compound, symmetry, case, functional, root-mean-square displacement of Sb along one axis at 298 K by PBEsol [Å]
lithium zinc antimonide (LiZnSb), F-43m, element: Sb, "PBEsol, harmonic", 0.094
Zn2AlSbN4, I-4, element: Sb, "PBEsol, harmonic", 0.060
LaPtSb, P63mc, element: Sb, "PBEsol, harmonic", 0.095